Calculations on the reaction SiCl4* → SiCl3* + Cl* on Si-terminated PtSi(011) (axes b < a < c) precovered with 5.7 Cl per nm² (1.58 nm² cell) with rev-vdW-DF2 (remark: this method missed its lab check on clean surfaces' barriers; the surface itself rearranges; the barrier may be too high, as the path starts above the reactants' lowest state; the saddle has no imaginary mode on a rigid slab; the layer rearranges into a higher form than its reference, and a lower one may exist) yield an E_a from the adsorbed reactant of 2.10 eV. Calculations on an O atom (bonded to 2 Si at 1.61 to 1.63 Å with an angle of 136°; 3.4 Å from the defect's centre; 1.6 Å into the amorphous SiO2 from the interface) at a Ge dangling bond (backed by two Ge and one Si) (charge 0; spin moment 1 μB; 0.5 Å into the Si0.25Ge0.75 from the interface) in a stack of relaxed-Si0.25Ge0.75(001)/SiO2 heterostructure with HSE06 ΔSCF (remark: atoms' shifts narrowly missed their lab check; one small model of the interface; the alloy is an ordered stand-in; the mean of any spin-split line) yield an O 1s BE shift (reference: mean peak position inside the amorphous SiO2, defect absent) of -0.83 eV. Calculations on Mo on Ga's site in β-Ga2O3 (space group C2/m) (on the Ga site with 6 O neighbours at a mean 2.00 Å, net spin 1 μB at charge +2 and 2 μB at charge +1) with HSE06 (remark: such values missed their lab check) yield an energy released on relaxing charge state +2 from the equilibrium geometry of charge state +1 to its own of 0.99 eV, a Huang–Rhys factor S for relaxation in charge state +2 from the geometry of charge state +1 of 20, an effective vibrational energy ħΩ of the charge +2 state along the +2/+1 configuration coordinate of 44 meV, an energy released on relaxing charge state +1 from the equilibrium geometry of charge state +2 to its own of 1.01 eV, a Huang–Rhys factor S for relaxation in charge state +1 from the geometry of charge state +2 of 20 and an effective vibrational energy ħΩ of the charge +1 state along the +2/+1 configuration coordinate of 43 meV. Calculations on Nb_Ga in GaP (charge +1, spin 1/2, about D2d symmetry, nucleus: P with 3 Ga at 2.39 to 2.41 Å and 1 Nb at 2.42 Å, 2.42 Å from the atom with the most spin, mean of 4 alike) with HSE06 (remark: the isotropic part lacks core polarization) yield an isotropic ³¹P hyperfine coupling constant of -51.4 MHz and an anisotropic part of the ³¹P hyperfine tensor, (A∥ − a_iso)/2 of -3.72 MHz.